Within r2SCAN+rVV10, GdSeAt (Pmmn) is found to have an electron affinity EEA of the free-standing monolayer of 3.95 eV, a layer thickness between outermost atomic planes of 6.93 Å, a repeat distance per layer in the bulk of 9.20 Å and a shortest interlayer contact distance d_min of 4.26 Å.
CrICl2 (C2/m) was studied in r2SCAN+U+rVV10, where its electron affinity EEA of the free-standing monolayer equals 4.86 eV, its monolayer total magnetic moment equals 3 μB per formula unit, its layer thickness between outermost atomic planes equals 3.14 Å, its repeat distance per layer in the bulk equals 6.09 Å and its shortest interlayer contact distance d_min equals 3.75 Å.
AcMgPbI (R-3m) was studied in r2SCAN+rVV10, where its electron affinity EEA of the free-standing monolayer equals 3.43 eV, its layer thickness between outermost atomic planes equals 11.61 Å, its lattice strain on going from bulk to free-standing monolayer equals 0.0 %, its repeat distance per layer in the bulk equals 14.84 Å and its shortest interlayer contact distance d_min equals 4.28 Å.
SrCaBiI (R3̄m) was studied in r2SCAN+rVV10, where its electron affinity EEA of the free-standing monolayer equals 3.32 eV, its layer thickness between outermost atomic planes equals 11.49 Å, its lattice strain on going from bulk to free-standing monolayer equals -0.9 %, its repeat distance per layer in the bulk equals 14.22 Å and its shortest interlayer contact distance d_min equals 4.18 Å.
WS₂ (P6₃/mmc) was studied in r2SCAN+rVV10, where its electron affinity EEA of the free-standing monolayer equals 4.00 eV, its layer thickness between outermost atomic planes equals 3.12 Å, its lattice strain on going from bulk to free-standing monolayer equals 0.0 %, its repeat distance per layer in the bulk equals 6.31 Å and its shortest interlayer contact distance d_min equals 3.68 Å.
Within r2SCAN+rVV10, NbTeSeI₂ (C2/m) is found to have an electron affinity EEA of the free-standing monolayer of 3.83 eV, a layer thickness between outermost atomic planes of 4.81 Å, a lattice strain on going from bulk to free-standing monolayer of 0.0 %, a repeat distance per layer in the bulk of 7.16 Å and a shortest interlayer contact distance d_min of 4.10 Å.
HfZr₂S₆ (C2/m) was studied in r2SCAN+rVV10, where its electron affinity EEA of the free-standing monolayer equals 5.24 eV, its layer thickness between outermost atomic planes equals 2.89 Å, its lattice strain on going from bulk to free-standing monolayer equals 0.0 %, its repeat distance per layer in the bulk equals 5.87 Å and its shortest interlayer contact distance d_min equals 3.65 Å.
Within r2SCAN+rVV10, CaAl₆(SO₄)₄(OH)₁₂ (R3̄m) is found to have an electron affinity EEA of the free-standing monolayer of 2.73 eV, a layer thickness between outermost atomic planes of 12.92 Å, a lattice strain on going from bulk to free-standing monolayer of 0.0 %, a repeat distance per layer in the bulk of 10.96 Å and a shortest interlayer contact distance d_min of 1.91 Å.
TlRhF6 (C2/m) was studied in r2SCAN+rVV10, where its electron affinity EEA of the free-standing monolayer equals 6.07 eV, its layer thickness between outermost atomic planes equals 2.57 Å, its repeat distance per layer in the bulk equals 3.96 Å and its shortest interlayer contact distance d_min equals 2.72 Å.
Cu₂(OH)₃Cl (P2₁/m) was studied in r2SCAN+rVV10, where its electron affinity EEA of the free-standing monolayer equals 4.58 eV, its layer thickness between outermost atomic planes equals 3.95 Å, its repeat distance per layer in the bulk equals 5.66 Å and its shortest interlayer contact distance d_min equals 2.24 Å.
BaMgBiI (R-3m) was studied in r2SCAN+rVV10, where its electron affinity EEA of the free-standing monolayer equals 3.77 eV, its layer thickness between outermost atomic planes equals 12.06 Å, its lattice strain on going from bulk to free-standing monolayer equals -0.2 %, its repeat distance per layer in the bulk equals 15.24 Å and its shortest interlayer contact distance d_min equals 4.29 Å.
Within r2SCAN+rVV10, SnS₂ (P3̄m1) is found to have an electron affinity EEA of the free-standing monolayer of 5.16 eV, a layer thickness between outermost atomic planes of 2.93 Å, a lattice strain on going from bulk to free-standing monolayer of -0.2 %, a repeat distance per layer in the bulk of 5.97 Å and a shortest interlayer contact distance d_min of 3.70 Å.
CaHI (P4/nmm) was studied in r2SCAN+rVV10, where its electron affinity EEA of the free-standing monolayer equals 2.49 eV, its layer thickness between outermost atomic planes equals 5.61 Å, its lattice strain on going from bulk to free-standing monolayer equals -0.2 %, its repeat distance per layer in the bulk equals 8.77 Å and its shortest interlayer contact distance d_min equals 4.27 Å.
NbS₂ (P1) (layer: kind 3 of 3) was studied in r2SCAN+rVV10, where its electron affinity EEA of the free-standing monolayer equals 6.05 eV, its layer thickness between outermost atomic planes equals 3.12 Å, its repeat distance per layer in the bulk equals 6.09 Å and its shortest interlayer contact distance d_min equals 3.55 Å.
NaC₃H₂O₃N₃·H₂O (P1̄) was studied in r2SCAN+rVV10, where its electron affinity EEA of the free-standing monolayer equals 2.27 eV, its layer thickness between outermost atomic planes equals 8.79 Å, its repeat distance per layer in the bulk equals 8.97 Å and its shortest interlayer contact distance d_min equals 1.73 Å.
CuTa₂F₁₂ (P1̄) was studied in r2SCAN+rVV10, where its electron affinity EEA of the free-standing monolayer equals 6.94 eV, its monolayer total magnetic moment equals 1 μB per formula unit, its layer thickness between outermost atomic planes equals 7.56 Å, its repeat distance per layer in the bulk equals 8.36 Å and its shortest interlayer contact distance d_min equals 2.81 Å.